{"compound": "Ni2Si", "space_group": "Pnma", "system": "(100) face, d_slab = 9.8 Å", "method": "PBEsol", "surface formation energy [J m-2]": 2.1}
{"compound": "ordered InSe0.5S0.5", "space_group": "C2/m", "system": "sheet, 2 layers thick", "method": "LDA", "EA [eV]": 4.3}
{"compound": "ordered W0.8Mo0.2N", "space_group": "P-6m2", "system": "C dopant on a N site (C_N) (site 1 of 3), 1 of 20 replaced", "method": "PBEsol", "electronic DOS in a window of about ±0.4 eV centered on the Fermi energy [states/eV per atom]": 0.511}
{"compound": "pyrite FeSe2", "system": "(001) face, d_slab = 5.7 Å", "method": "r²SCAN", "remark": "doubtful", "IP [eV]": 5.0}
{"compound": "MoW2N3", "space_group": "Amm2", "system": "neutral vacant W site (Va_W) (site 2 of 2), vs. pure elements, 30 atoms/cell", "method": "r²SCAN", "E_f [eV]": -2.7}
{"compound": "ordered Ga0.5Al0.5Sb", "space_group": "P-4m2", "method": "PET-OMAD-S+D3(BJ) (machine-learned potential)", "cell volume per atom [Å3/atom]": 28}
{"compound": "Ti2N", "space_group": "I41/amd", "system": "(001) face, d_slab = 10.9 Å", "method": "RPBE", "work function [eV]": 3.3}
{"compound": "ordered CdS0.5Se0.5", "space_group": "P3m1", "system": "neutral vacant Cd site (Va_Cd) (site 3 of 6), 36-atom host supercell", "method": "PBEsol", "remark": "doubtful: the moment doesn't fit the electron count, so bands are partly filled on this k-mesh", "net magnetic moment of the simulation cell (spin only) [μ_B]": 0.645, "highest spin moment of any atom [μ_B]": 0.089}
{"compound": "GeSi5", "space_group": "Cmc21", "system": "P dopant on a Ge site (P_Ge), 16.7% P substitution", "method": "r²SCAN", "lattice parameter a [Å]": 3.888, "b [Å]": 10.70, "length of lattice vector c [Å]": 12.61, "mean dopant-site bond length (CN = 4) [Å]": 2.327, "lattice volume change on a per-atom basis [%]": -0.819}
{"compound": "InAl3AsBi3", "space_group": "Cm", "system": "(010) face, d_slab = 11.1 Å", "method": "LDA", "calculated VBM–CBM gap [eV]": 0.4}
{"compound": "NiRuGeSi", "space_group": "P21", "system": "(100) face, d_slab = 4.7 Å", "method": "vdW-DF", "calculated VBM–CBM gap [eV]": 0.0}
{"compound": "SnSi5Ge6", "space_group": "Pm", "system": "Al dopant on a Si site (Al_Si) (site 4 of 5), 1 of 10 replaced", "method": "GFN1-xTB (tight binding)", "calculated largest Eg near the Fermi energy [eV]": 0.210, "calculated occupied-unoccupied gap [eV]": 0.000}